Computed values

At the RPBE//rev-vdW-DF2 level, atomic C adlayer on Ru(101̄5) (1.35 nm² cell) (remark: the surface itself rearranges; may be far too high, as forms that rebuild the surface were set aside) shows a mean energy of formation per adsorbate from CH₄(g) and H₂(g) at 14.0 per nm² of 2.30 eV. At the optB88-vdW//rev-vdW-DF2 level, adsorbed IrCl on Al/Ir-terminated IrAl(110) (remark: the same calculation in rev-vdW-DF2 missed its lab check) shows a formation energy w.r.t. Ir(s) + HCl(g) + H₂(g) of -0.04 eV. At the B3LYP-D4/C-PCM level, the intermediate in the aqueous cleavage of the Si-C bond of Si(OH)3-CH(SiH3)2 (a cluster model of SiC or SiCO) by HF (3 further explicit waters, etchant at 1 mol/L, associative path; at this point: adduct) shows a d(Si–C) for the bond to the leaving group of 1.892 Å, a new-bond length d(Si–F) of 1.778 Å and an angle between the newly formed bond and the leaving-group bond of 91 °. At the HSE06 on r²SCAN geometries level, an In atom (bonded to 5 O; 3.03 Å from the defect) at an O vacancy holding two H (charge +2; as one H on metal and a hydroxyl; the missing O was bonded to 4 In and 1 Zn; nearest metals Zn at 2.0 Å, In at 2.3 Å, In at 2.6 Å, In at 2.7 Å and In at 2.8 Å) in amorphous ternary oxide containing indium and zinc in a mole ratio of 5 to 1 (remark: such values missed their lab check, which had only other elements; a learned potential made the glass) shows a ¹¹⁵In quadrupolar coupling constant C_Q of 350 MHz. At the transition-state theory on PBE0-D3(BJ) level, the gas-phase reaction Al(tBu)3 + H2O → Al(tBu)2(OH) + isobutane (remark: not checked against measurements; the reactants first form a complex; the barrier from the reactants' complex may be much higher) shows a base-10 logarithm of the per-molecule reaction rate in s⁻¹ at 200 °C and p(co-reactant) = 100 Pa of 4.5, a base-10 logarithm of the per-molecule reaction rate in s⁻¹ at 300 °C and p(co-reactant) = 100 Pa of 4.1 and a base-10 logarithm of the per-molecule reaction rate in s⁻¹ at 400 °C and p(co-reactant) = 100 Pa of 3.9. At the HSE06-D3(BJ)//r²SCAN+rVV10 with a ωB97M-V cluster correction level, the etch step (*Ge)SiCl3 + Cl(g) → *Ge• + SiCl4(g) (Cl• breaking the last Si-Ge back bond, from the Si side; once the site has reacted with 2 Cl2; Ge in place of three of the site's Si neighbours) on Si(100)-(2×1):Cl with one Cl on each dimer atom (1.18 nm² cell) (remark: not checked against measurements; includes the strain of a crowded layer; other bonds change too) shows a ΔE_des of the gaseous product of 0.39 eV. At the r²SCAN + T-matrix and Boltzmann transport level, Bi on Al's site in wurtzite AlN [P63mc] (neutral, 1e20 defects/cm³, averaged over directions) (remark: this method missed its lab check) shows a κ_lat(200 K) of 113 W/mK, a κ_lat(400 K) of 82.5 W/mK and a κ_lat(600 K) of 63.7 W/mK. At the ωB97M-V//ωB97X-D3(BJ) level, the gas-phase ion-pair formation e⁻ + dmap → (CH3)2NCH2C(O)CH3⁺ + H⁻ + e⁻ (parent molecule: 1-dimethylamino-2-propoxyl radical) (remark: not checked against measurements) shows a thermochemical threshold at 0 K of 7.47 eV. At the HSE06 on r²SCAN geometries level, an In atom (neighbours O at 2.06, 2.12, 2.14 and 2.37 Å; nearest metal Zn at 2.80 Å; 1.93 Å from the defect) with the most spin in its sphere at an O vacancy holding one H (charge 0; as H on metal; the missing O was bonded to 2 Ga and 1 Zn; nearest metals In at 1.9 Å, Zn at 2.2 Å, Ga at 2.7 Å, In at 3.0 Å and Ga at 3.1 Å) in In-Ga-Zn oxide (amorphous, 1:1:2 metal atomic ratio) (remark: not checked against measurements; a learned potential made the glass; it may ionize in a larger cell; this method's Ga and In couplings were 30 to 70% too small in two measured radicals; the isotropic part lacks core polarization; this form is never the stable one in HSE06) shows an isotropic part of the ¹¹⁵In hyperfine tensor of 4380 MHz, a ¹¹⁵In hyperfine coupling tensor principal component (smallest in magnitude) of 4293 MHz, a principal ¹¹⁵In hyperfine coupling constant of intermediate magnitude of 4299 MHz and a principal value of A(¹¹⁵In) with the largest magnitude of 4548 MHz. At the r²SCAN+rVV10 level, manganese-doped HfO₂ in the polar Pca2_1 phase, Mn on 9.38% of cation sites with compensating V_O on 4.69% of O sites (stress-free, one quasi-random Hf29Mn3O61 cell) (remark: the polar phase is strongly distorted) shows a volume per cation site of 33.03 Å^3, an average anion off-centering along the polar direction, relative to the fluorite sites of 0.177 Å and a total spin magnetic moment per cell, from a ferromagnetic starting configuration of 15 μB. At the rev-vdW-DF2 level, the surface reaction MoN(CO)_ads → Mo(CO)_ads + N_ads on single-crystal Mo(110) (remark: this method puts whole depositions too far uphill) shows a ΔE_r (each adsorbed species calculated separately) of 0.43 eV. At the r²SCAN-D4//ωB97X-D3(BJ) level, the gas-phase dissociation CH2(SiCl3)2 → SiCl3CH2 + SiCl3 (parent molecule: bis(trichlorosilyl)methane) (remark: not checked against measurements) shows a bond dissociation energy D_0 of 3.59 eV.